Calculated properties

Compound & Symmetry & System & Theory & Mean outward relaxation of the nearest neighbours around the defect [angstrom] & Largest displacement of a host atom [angstrom] \\
\hline
GaSBr & No. 59 & neutral missing gallium atom ($\mathrm{v_{Ga}}$), 24-atom cell & PBE+D3(BJ) & 0.090 & 1.275 \\
AlB$_{3}$N$_{4}$ & No. 6 & neutral missing aluminum atom ($\mathrm{v_{Al}}$), 32-atom cell & rev-vdW-DF2 & -0.017 & 0.493 \\
C49 HfSi$_{2}$ & No. 63 & neutral missing silicon atom ($\mathrm{v_{Si}}$) (next to 6 Hf and 2 Si), 30-atom cell & GGA-PBEsol & -0.052 & 0.281 \\
ReSTe & No. 119 & neutral missing sulfur atom ($\mathrm{v_{S}}$), 24-atom cell & GGA-PBEsol & -0.024 & 0.060 \\